formula & case & method & remark & q$_{Bader}$(O, reacting atom) at the TS [e] & q$_{Bader}$(Si, reacting atom) at the TS [e] \\
\hline
amorphous SiO2 with 4.1 F per nm² & etch step (*O)SiF3 + Cl2(g) → *OCl + SiClF3(g) (Cl2 breaking the last Si-O back bond; once the site has reacted with 1 HF), at a site where one Si atom starts bonded to F at 1.56, F at 1.56, F at 1.57, O at 1.60 Å, 1.45 nm² cell & r2SCAN+rVV10 & one patch of a glass that a learned potential made; one site of one small amorphous model; the surface is metastable, as it has a lower form & -1.34 & 3.34 \\